Calculated properties

We ran HISS+SOC on TiPd2In (Fm-3m) and found that its electronic density of states near the Fermi level (within about 0.2 eV) is 0.580 states/eV per atom and its average electron speed at the Fermi level is 4.307 10⁵ m/s.

When the (100) surface of Sc4AsS3 (I4/mmm) (13.1 Å film) is calculated with DFT (r2SCAN) (remark: doubtful), the electronic density of states near the Fermi level (within about 0.2 eV) is 0.559 states/eV per atom.